Ir(111), with a quarter layer of O in fcc hollows (2×2), reaction RuCp2 → Ru(C5H5)* + C5H5* (dissociative adsorption), 1.02 nm² simulation cell by rev-vdW-DF2//r2SCAN+rVV10 (remark: r2SCAN+rVV10 missed its lab check on barriers; a lower path may exist; the saddle covers only part of the step) -> E$_a$ from the adsorbed state 0.23 eV, saddle-point energy relative to the separated reactants -0.08 eV, activation energy of the reverse reaction starting from an intermediate 0.50 eV, overall activation energy, largest rise from any state to a later one 0.23 eV
LiLaBi$_2$ (space group P4/nmm, No. 129), at the r2SCAN equilibrium geometry by LAK + Boltzmann transport with a constant relaxation time (remark: the same calculation in r2SCAN missed its lab check on Hall coefficients for a constant mean free path; without dispersion, so weakly bound layers or chains may lie too far apart; so anisotropic that a polycrystal's value can lie far from the mean) -> initial slope dρ_H/dB of the ordinary Hall resistivity for B ∥ a at 295 K (negative if electron-like) -23.7 ×10⁻¹⁰ m³/C, R$_H$ (ordinary, B → 0, B ∥ c, T = 295 K, negative if electron-like) 0.720 ×10⁻¹⁰ m³/C, direction-averaged ordinary low-field Hall coefficient R$_H$ at 295 K (negative for electrons) -15.6 ×10⁻¹⁰ m³/C
amorphous mixed oxide of indium, gallium and zinc in the atomic proportions 2:1:2, O atom (neighbours Ga at 1.97 Å (which has 3 O), Zn at 2.01 Å (4 O), In at 2.15 Å (4 O), In at 2.32 Å (6 O); 2.5 Å from the defect) at an O vacancy (charge 0; the missing O was bonded to 1 In, 1 Ga and 1 Zn; nearest metals Ga at 1.5 Å, Zn at 1.6 Å, In at 2.2 Å, Zn at 3.3 Å and Zn at 3.4 Å), convolved with a 1 eV broadening function, energies calibrated on the observed peak of ZnO by LAK with a full core hole on r2SCAN geometries (remark: such values missed their lab check; a learned potential made the glass) -> photon energy at which the O K-edge absorption cross section first reaches 0.25 Mb 530.98 eV, centre of gravity of the oxygen K-edge X-ray absorption spectrum over 528–548 eV 538.22 eV, oxygen K-edge absorption peak energy (1st of 3 peaks) 531.4 eV, absorption peak position E$_{peak}$ at the O K edge (peak 2 of 3) 534.9 eV, oxygen K-edge NEXAFS peak position (3rd peak out of 3) 537.7 eV
polar orthorhombic (Pca21) HfO2 with Sr on 3.12% of the cation sites and compensating vacancies on 1.56% of the O sites, (001) film at -1% biaxial strain, one quasi-random Hf31SrO63 cell, uniform polarization reversal through the tetragonal structure by r2SCAN+rVV10 (remark: the tetragonal structure is distorted) -> average volume per cation in the transition-state structure 32.97 Å3, calculated band gap E$_g$ (at the transition state) 4.77 eV
bare Si(100) in the p(2×2) buckled-dimer reconstruction, Mo atom (in C5MoO5; bonded to 5 C, and to Si of the surface) of reacted Mo(CO)6 (split into C5MoO5 (on Si) and CO (on Si)), adsorbed at an areal density of 0.85/nm² by r2SCAN+rVV10 (remark: other products may be lower) -> min. Mo-C bond distance 1.94 angstrom, longest Mo-C bond distance 2.10 angstrom, length of the Mo-Si bond to the substrate 2.64 angstrom, perpendicular height above the outermost heavy atom of the adsorbate-free substrate 2.2 angstrom
Q³ α-cristobalite SiO$_2$(101) surface (4.9 SiOH nm⁻²), band of the symmetric In-C stretch of CH3 bonded to In (one mode per cell) at the reacting site after the step O-H* + InMe3 → O-InMe2* + CH4, slab model with a cell area of 1.6 nm² by rev-vdW-DF2 (remark: such values missed their lab check in r2SCAN+rVV10; the product may have lower forms) -> wave number (harmonic) 464 cm-1
Pb at the fcc Au Σ5 (310)[001] symmetric tilt GB, solute coverage of one atom per 0.54 nm² by RPBE (remark: the same calculation in r2SCAN missed its lab check) -> minimum segregation energy over all sites, relative to a substitutional site in bulk Au (negative if bound) -0.85 eV
Lu-doped tetragonal (P42/nmc) ZrO$_2$ with Lu on 6.25% of cation sites and compensating vacancies on 1.56% of O sites, fully relaxed, single Zr$_{30}$Lu$_2$O$_{63}$ SQS by r²SCAN (remark: not checked against measurements) -> shortest edge length of the pseudo-cubic unit cell 5.103 angstrom, intermediate-length cell edge in the pseudocubic setting 5.107 angstrom, longest pseudocubic lattice parameter 5.202 angstrom
Cu (copper) (space group Fm$\bar{3}$m, No. 225), brittle cleavage along a (111) sheet of In solutes occupying Cu lattice sites, In areal density 4.52 nm⁻², i.e. 1 per 4 in-plane primitive cells, uncharged cell, interlayer spacing 2.06 Å at the cut by r2SCAN+rVV10 on r2SCAN geometries (remark: the same calculation in r2SCAN missed its lab check) -> change in relaxed cleavage energy per indium atom (energy of segregation from the crystal to the cleaved surface, negative means embrittlement) -1.34 eV, relative change in relaxed cleavage energy compared with the pristine crystal -26.1 %
first transition state in the aqueous cleavage of the Si-O bond of SiF3-OB(OH)3⁻ (a cluster model of borosilicate glass) by HF with H3O⁺, 3 further explicit waters, etchant at 1 mol/L, its parts already together, associative path; at this point: Si-F forms and H transfer by ωB97M-V/SMD//B3LYP-D4 -> Wiberg bond order between the central Si and the leaving O 0.82, IAO atomic charge at the Si centre 2.09 e, IAO charge on the leaving O -0.89 e, Wiberg bond index of the forming Si–F bond 0.14
Mo (space group Im-3m), interstitial S at the 1/2⟨111⟩ screw dislocation, Burgers vector 1/2⟨111⟩, line along ⟨111⟩, one defect per 8.1 Å of line by RPBE on PBEsol geometries (remark: the same calculation in r2SCAN missed its lab check in other metals) -> E$_b$ to the dislocation, positive if attractive 3.42 eV
one Pt atom on suspended single-layer h-BN with a 21.8° tilt GB made of 5-7 rings, B-B bonded, at the first-order saddle point of the penetration path by r2SCAN+rVV10 -> deformation energy of the sheet 8.62 eV
gaseous SiCl3(OtBu)⁻, doublet, anion of: (tert-butoxy)trichlorosilane by ωB97X-D3(BJ) -> net Hirshfeld charge on the Si atom 0.23 e, least positive Hirshfeld charge at a single Cl center -0.35 e, maximum Hirshfeld atomic charge q$_{max}$(Cl) -0.23 e, q$_{Hirshfeld}$(OtBu) -0.29 e, Hirshfeld spin population ρ$_{spin}$(Si) 0.52, lowest integrated spin density on a single Cl atom (Hirshfeld partitioning) 0.06
amorphous mixed oxide of indium, gallium and zinc in the atomic proportions 1:2:1, O atom (bonded to 1 In, 2 Ga and 1 Zn; 2.88 Å from the defect) at interstitial H (charge -1; as H on metal; nearest metals Ga at 1.5 Å, Ga at 2.7 Å, In at 2.8 Å, Ga at 3.0 Å and Ga at 3.0 Å) by r²SCAN (remark: such values missed their lab check; a learned potential made the glass; usually not the lowest form at this charge; includes a lasting rearrangement of the glass; the sign means little, as η is near 1) -> ¹⁷O C_Q -2.10 MHz, asymmetry η$_Q$ of the quadrupole coupling tensor 0.90
amorphous Al2O3 with 7.2 F per nm², C atom (bonded to 3 H and C; one of 4 alike) of intact adsorbed SiH3(NiPr2), coverage 0.90 per nm² by r2SCAN ΔSCF on r2SCAN+rVV10 geometries (remark: its lab check passed, but had no case like this; one small patch, and a learned potential made the glass; the surface is metastable, as it has a lower form; a bond of the surface opens) -> C 1s binding energy (referenced to the vacuum level of the adsorbate-free surface, calibrated to one measured line) 291.19 eV
amorphous mixed oxide of indium, gallium and zinc in the atomic proportions 2:3:1, In atom (neighbours O at 2.01, 2.08 and 2.10 Å; nearest metal In at 3.16 Å; 1.67 Å from the defect) with the most spin in its sphere at an O vacancy (charge +1; the missing O was bonded to 3 In; nearest metals In at 1.7 Å, In at 2.2 Å, In at 2.3 Å, Ga at 3.1 Å and Zn at 3.4 Å) by HSE06 on r2SCAN geometries (remark: a learned potential made the glass; this form is never the stable one in HSE06) -> l = 0 component of the spin population in the atom's PAW augmentation sphere 0.105 electrons, p-orbital spin population in the atom's PAW sphere 0.072 electrons, spin-up minus spin-down d occupation in the atom's PAW sphere 0.010 electrons
clean Si(001)-(2×1) with one As substituted at the closest like top-layer site that is not bonded to the reaction site, reaction SiH4(g) → SiH3* + H* (dissociative adsorption) at the two atoms of one dimer (bare Si and bare Si), 2.36 nm² simulation cell by transition-state theory on r2SCAN+rVV10 (remark: this method missed its lab check on barriers) -> log10 of the surface reaction rate constant in s⁻¹, starting from the adsorbed state, at 800 °C 10.7, log10 of the surface reaction rate constant in s⁻¹, starting from the adsorbed state, at 1000 °C 11.0
clean m-HfO$_2$($\bar{1}$11), surface O atom (bonded to 2 Hf, and to Si of the adsorbate; 0.1 Å above the adsorbate-free surface's top heavy atom) beside reacted trisilylamine (split into SiH3 (on O) and H6NSi2 (on Hf)), adsorbed at an areal density of 0.76/nm² by r2SCAN on r2SCAN+rVV10 geometries (remark: other products may be lower) -> ground-state Bader charge of O -1.51 e, Bader charge on core-ionised O, counting the hole's positive charge -0.89 e
gas-phase reaction Al(C2H5)2F → AlH(C2H5)F + C2H4 by transition-state theory on ωB97M-V//PBE0-D3(BJ) with Lindemann falloff (remark: this method missed its lab check on main-group rates) -> log10 of the pressure-dependent rate constant in s⁻¹ at 300 °C and 100 Pa of N$_2$ -0.8
gas-phase dissociation Si(allyl)F3 → Si(allyl)F2 + F by PBE0-D3(BJ)//ωB97X-D3(BJ) (remark: not checked against measurements) -> bond strength (BDE, 0 K) 6.43 eV
tricarbonyl(2,3-dimethylbutadiene)ruthenium adsorbed on bare monoclinic WO3(001), molecularly adsorbed at 0.92 per nm² by r2SCAN+rVV10 -> shortest bond length between an O atom of the adsorbate and an W atom of the surface 2.55 angstrom, largest Δd(Ru-C) on adsorption 0.032 angstrom, largest Δd(C-O) on adsorption 0.015 angstrom
wurtzite AlN with In on 33.3% of the cation sites, (0001) film at +2% biaxial strain, one quasi-random Al32In16N48 cell, uniform polarization reversal through the layered hexagonal structure by r²SCAN (remark: the same calculation in r2SCAN+rVV10 missed its lab check; real films switch at far lower fields) -> forward intrinsic coercive field (maximum-slope estimate from the switching path) 32.3 MV/cm, backward intrinsic coercive field (maximum-slope estimate from the switching path) 32.8 MV/cm
pseudomorphic V film on the bare MgO(100) surface by r2SCAN+rVV10 -> ε = (a$_∥$ − a$_0$)/a$_0$, with a$_0$ from the film's own bcc (100) -0.3 %
scission of surface-bound Ti(CH$_3$)Cl$_3$ into surface-bound TiCl$_3$ and CH$_3$ on the N/Ti termination of TiN(100) by rev-vdW-DF2 -> Ti-C separation at the saddle point for the dissociating bond 3.72 angstrom, imaginary frequency of the transition state (magnitude, rigid slab) 253 cm-1, net charge on the adsorbate at the saddle point (Bader partitioning) -0.87 e, ZPE correction to E$_a$,fwd -0.04 eV